At the GGA-PBEsol level, monoclinic InAl5Sb6 (Pm) (-1% biaxial strain in the (001) plane) shows a maximum first-shell Sb–neighbour separation r_max of 2.800 Å and a strain component in the direction normal to (001) of 0.577 %. According to r²SCAN, MoPSb (Cmc21) (-1.6% biaxial strain in the (100) plane) has a maximum first-shell Sb–neighbour separation r_max of 2.771 Å and a strain component in the direction normal to (100) of 1.181 %. At the r²SCAN level, monoclinic MnSbS2Br (C2/m) (-3% biaxial strain in the (001) plane) shows a maximum first-shell Sb–neighbour separation r_max of 2.986 Å and a strain component in the direction normal to (001) of 2.685 %. At the HSE level, monoclinic Ga4Al3InAs6Sb2 (Cm) (-1.2% uniaxial strain along [100]) shows a maximum first-shell Sb–neighbour separation r_max of 2.700 Å and a ⟨ε_⊥⟩ of 0.291 %. At the HSE level, triclinic K2Sb2SSe3 (P1) shows a maximum first-shell Sb–neighbour separation r_max of 2.908 Å. At the r²SCAN+D3(BJ) level, AgSbS16F6 (C2/c) (at 1 GPa) shows a maximum first-shell Sb–neighbour separation r_max of 1.902 Å and a volumetric change of -5.832 %. According to r²SCAN, monoclinic Ni3Sb4 (C2/m) (at 7.5 GPa) has a maximum first-shell Sb–neighbour separation r_max of 2.824 Å and a volumetric change of -6.171 %. According to r²SCAN, monoclinic In3PAsSb (Pm) (-1.2% uniaxial strain along [100]) has a maximum first-shell Sb–neighbour separation r_max of 2.811 Å and a ⟨ε_⊥⟩ of 0.323 %. According to GGA-PBEsol, triclinic Zn2SnGeAsSb3 (P1) (at 1.5 GPa) has a maximum first-shell Sb–neighbour separation r_max of 2.799 Å and a volumetric change of -2.620 %. At the r²SCAN level, monoclinic Ba3Cu4Sb4 (C2/m) (at 4 GPa) shows a maximum first-shell Sb–neighbour separation r_max of 2.733 Å and a volumetric change of -6.509 %. According to r²SCAN, orthorhombic GaIn5As3Sb3 (Pmm2) (+2.4% uniaxial strain along [100]) has a maximum first-shell Sb–neighbour separation r_max of 2.837 Å and a ⟨ε_⊥⟩ of -0.694 %. According to HSE, K4Cu2AsSb (Amm2) has a maximum first-shell Sb–neighbour separation r_max of 2.528 Å. According to HSE06+D3, orthorhombic SbNS2Cl6 (Immm) (at 2 GPa) has a maximum first-shell Sb–neighbour separation r_max of 2.375 Å and a volumetric change of -12.84 %. According to r²SCAN, Sb4Ta2O11 (P-1) (remark: doubtful: a label or description may not fit the structure that was computed) has a maximum first-shell Sb–neighbour separation r_max of 2.664 Å. At the HSE level, Al5P2AsSb2 (Imm2) (at 3 GPa) shows a maximum first-shell Sb–neighbour separation r_max of 2.583 Å and a volumetric change of -3.781 %. According to r²SCAN, orthorhombic InGa3P2Sb2 (Cmm2) has a maximum first-shell Sb–neighbour separation r_max of 2.738 Å. At the rev-vdW-DF2 level, monoclinic GeSb2SeTe3 (Pm) (-1% biaxial strain in the (001) plane) shows a maximum first-shell Sb–neighbour separation r_max of 3.178 Å and a strain component in the direction normal to (001) of 1.161 %. At the r²SCAN level, Sr4Pd8Bi3Sb (Fmm2) (+3% biaxial strain in the (010) plane) shows a maximum first-shell Sb–neighbour separation r_max of 2.755 Å and a strain component in the direction normal to (010) of -2.829 %. According to HSE06+D3, monoclinic Bi2Sb4SeTe8 (Cm) (+1.2% biaxial strain in the (001) plane) has a maximum first-shell Sb–neighbour separation r_max of 3.221 Å and a strain component in the direction normal to (001) of -1.360 %. According to r²SCAN, Ga2Al6N4Sb3As (Cm) (+1.5% uniaxial strain along [010]) has a maximum first-shell Sb–neighbour separation r_max of 2.999 Å and a ⟨ε_⊥⟩ of -0.312 %. At the r²SCAN level, Al7P6Sb (Cm) (at 1 GPa) shows a maximum first-shell Sb–neighbour separation r_max of 2.613 Å and a volumetric change of -1.151 %. According to HSE, B8P6SbAs (Amm2) has a maximum first-shell Sb–neighbour separation r_max of 2.182 Å. At the r²SCAN level, orthorhombic RuSb (Pnma) (+1.6% biaxial strain in the (010) plane) shows a maximum first-shell Sb–neighbour separation r_max of 2.738 Å and a strain component in the direction normal to (010) of -2.778 %. At the HSE level, InGa4P4Sb (Imm2) shows a maximum first-shell Sb–neighbour separation r_max of 2.720 Å.